Calculated properties

Q: What does DFT (PBE) give for Cu3Au-type Cu3Pt (remark: doubtful)?
A: The mean Fermi velocity is 5.198 10⁵ m/s.